TaLi₇O₆ in R3, no. 146, +2.4% biaxial strain in the (0001) plane by PBEsol -> strain energy 5.553 meV/atom, average in-plane normal stress (+ tensile, − compressive) 3.900 GPa
h-boron nitride in P6₃/mmc, no. 194, +0.5% uniaxial strain along [11-20] by rev-vdW-DF2 -> strain energy 0.553 meV/atom, applied uniaxial stress (σ > 0 for tension) 4.174 GPa
calcium wolframate in I4₁/a, no. 88, -1.5% uniaxial strain along [001] by SevenNet-l3i5 (machine-learned potential) -> strain energy 0.882 meV/atom, applied uniaxial stress (σ > 0 for tension) -1.400 GPa
Mn₂CaP₂ in P-3m1, no. 164, -0.75% uniaxial strain along [0001] by HSE06 (remark: doubtful) -> strain energy 0.307 meV/atom, applied uniaxial stress (σ > 0 for tension) -0.713 GPa
cadmium diarsenide in I4₁22, no. 98, -2.25% uniaxial strain along [110] by LDA -> strain energy 2.633 meV/atom, applied uniaxial stress (σ > 0 for tension) -1.522 GPa
HgAcO₆I in P312, no. 149, +3% biaxial strain in the (0001) plane, other dimensions held by r²SCAN -> strain energy 25.14 meV/atom, average in-plane normal stress (+ tensile, − compressive) 7.987 GPa
Mg₅S₂Te₃ in I-4m2, no. 119, +1.8% shear strain between [110] and [001] by OFR2 -> strain energy 0.504 meV/atom, σ_shear 0.359 GPa
zinc monoxide in P3m1, no. 156, +2.4% biaxial strain in the (0001) plane by PBEsol -> strain energy 9.729 meV/atom, average in-plane normal stress (+ tensile, − compressive) 5.463 GPa
LaBaS₂F in P4/nmm, no. 129, -1% biaxial strain in the (100) plane by r2SCAN+D4 -> strain energy 1.595 meV/atom, average in-plane normal stress (+ tensile, − compressive) -0.992 GPa
ZrTlLiF₆ in P312, no. 149, +3% biaxial strain in the (0001) plane by PBEsol -> strain energy 4.602 meV/atom, average in-plane normal stress (+ tensile, − compressive) 1.393 GPa
GeSi7 in I-42m, +3% biaxial strain in the (001) plane, other dimensions held by revTPSS -> strain energy 17.72 meV/atom, average in-plane normal stress (+ tensile, − compressive) 5.728 GPa
rock-salt InN in Fm-3m, +4.5% shear strain between [110] and [001] by MACE-MPA-0 (machine-learned potential) -> strain energy 8.712 meV/atom, σ_shear 4.806 GPa